## near-interfacial C DB (three back bonds to Si) with added H in a stack of SiO2 on {0001}-oriented 4H-SiC, 0.9 Å into the 4H-SiC from interface 2, the C face, (000-1), of 4H-SiC against SiO2
r²SCAN results
remark: one site in one model; this method missed its lab check
relaxed C-H bond length, charge 0: 1.093 angstrom
harmonic C-H stretch frequency at charge 0: 3069 1/cm
anharmonic C-H stretch vibration wavenumber, q = 0: 2952 1/cm
harmonic ν(C-D) at q = 0: 2253 1/cm
anharmonic stretch wavenumber of the C-D bond, charge 0: 2190 1/cm

## gaseous 1,3-C4H6, name: 1,3-butadiene
ωB97X-D3(BJ) results
C-H bond distance: 1.086 angstrom
minimum bond length d_min(C–C): 1.330 angstrom
length of the longest carbon–carbon bond: 1.464 angstrom

## gaseous tBuNHNH2⁺, doublet, cation of: tert-butylhydrazine
ωB97X-D3(BJ) results
C-H bond distance: 1.101 angstrom
minimum bond length d_min(C–C): 1.529 angstrom
length of the longest carbon–carbon bond: 1.535 angstrom
C-N bond distance: 1.494 angstrom
N-H bond distance: 1.013 angstrom
N–N interatomic distance: 1.312 angstrom

## •C≡Si3 center with H added close to the interface of Al2O3 with (0001)-oriented 4H-SiC, 1.1 Å into the 4H-SiC from interface 2, the C face, (000-1), of 4H-SiC against Al2O3
r²SCAN results
remark: one site in one model; this method missed its lab check
relaxed C-H bond length, charge 0: 1.090 angstrom
harmonic C-H stretch frequency at charge 0: 3101 1/cm
anharmonic C-H stretch vibration wavenumber, q = 0: 2987 1/cm
harmonic ν(C-D) at q = 0: 2277 1/cm
anharmonic stretch wavenumber of the C-D bond, charge 0: 2215 1/cm

## H-decorated C_Si near the (001) Si–SiO2 interface, 3.8 Å into the Si from interface 1
r²SCAN results
remark: one site in one model; this method missed its lab check
relaxed C-H bond length, charge 0: 1.114 angstrom
harmonic C-H stretch frequency at charge 0: 2702 1/cm
anharmonic C-H stretch vibration wavenumber, q = 0: 2427 1/cm
harmonic ν(C-D) at q = 0: 1984 1/cm
anharmonic stretch wavenumber of the C-D bond, charge 0: 1842 1/cm

## gaseous C3H8, name: propane
ωB97X-D3(BJ) results
C-H bond distance: 1.094 angstrom
r(C–C): 1.527 angstrom

## gaseous Me2S2, name: dimethyl disulfide
ωB97X-D3(BJ) results
C-H bond distance: 1.090 angstrom
C-S bond distance: 1.806 angstrom
S–S interatomic distance: 2.026 angstrom